Simulation summary

Formula; Symmetry; Theory; Remark; Result
Nb2PSe10; P21212, no. 18; r2SCAN+rVV10; -; "mean Bader charge (Nb) 1.51 e; mean Bader charge (P) 0.50 e; mean Bader charge (Se) -0.35 e"
Ba2In; I4/mmm; DFT (r2SCAN); metallic, and in good metals electrons carry most of the heat; "bulk over shear modulus 1.62; longitudinal sound speed 2.43 km/s; transverse sound speed 1.42 km/s; mean sound speed 1.57 km/s; Debye temperature 128 K; minimum lattice thermal conductivity 0.22 W/(m K)"
NiPt3Ga; Cmcm; DFT (r2SCAN); -; "nearest neighbours (Pt–Ga) 2.59 Å; nearest neighbours (Ni–Pt) 2.61 Å"
NaHP2O6; C2/c; r2SCAN+SOC; -; r2SCAN gap with the coupling 6.23 eV
CaAg3Sn3; R-3, no. 148; DFT (r2SCAN); -; "permittivity at 633 nm (ε1) -9.3; permittivity at 633 nm (ε2) 28"
LaMgAgGa; F-43m, no. 216; DFT (r2SCAN); -; "plasma frequency 4.84 eV; rms Fermi velocity 7.19 ×10⁵ m/s; resistivity times mean free path 15.4 ×10⁻¹⁶ Ω m²"
PbCeCuSe4; P21/m, no. 11; DFT (r2SCAN); -; "states at the Fermi level per eV per atom of its element (Pb 6s) 0.003; states at the Fermi level per eV per atom of its element (Pb 6p) 0.018; states at the Fermi level per eV per atom of its element (Ce 5d) 0.041; states at the Fermi level per eV per atom of its element (Ce 4f) 2.71; states at the Fermi level per eV per atom of its element (Cu 3d) 0.12; states at the Fermi level per eV per atom of its element (Se 4p) 0.11"
Ti4CN3; R-3m; DFT (r2SCAN); -; "width of hyperbolic range 0.00 eV; mean interband ε2 from 800 to 2500 nm 16"